r2SCAN+rVV10//rev-vdW-DF2 run on Rh(PF₃)* → Rh* + PF₃* on the Rh(111) surface (remark: this method puts whole depositions too far uphill; the slab's lower magnetic state isn't used) finished: reaction energy E_rxn, non-interacting separate adsorbates = -0.14 eV
HSE06-D3(BJ)//r2SCAN+rVV10 run on amorphous InGaZnO₄ with 6.9 OH/nm², reaction O-H* + Hf(NMe2)4 → O-Hf(NMe2)3* + HNMe2 (first ligand exchange), 1.16 nm² surface cell (remark: not checked against measurements; one patch of a glass that a learned potential made) finished: reaction energy from separated reactants to separated products = -1.68 eV, reaction energy from separated reactants to separated products, best site found = -2.41 eV, ΔE_rxn from the separated reactants to the adsorbed products, prior to desorption = -2.53 eV, product desorption energy = 0.86 eV